gaseous H2 (name: hydrogen) was studied in binary-encounter-Bethe (BEB) theory on G0W0 levels//ωB97X-D3(BJ) (remark: not checked against measurements), where its total electron ionization cross section at 500 eV equals 0.389 Å² and its total electron ionization cross section at 1000 eV equals 0.232 Å².